formula & space group & system & theory & density of states within about 0.2 eV of the Fermi level [states/eV per atom] & mean Fermi velocity [10⁵ m/s] \\
\hline
intermetallic PtCu$_{2}$ & P-3m1 & +1.5% (0001) biaxial strain, out-of-plane dimension fixed & SCAN & 0.366 & 8.295 \\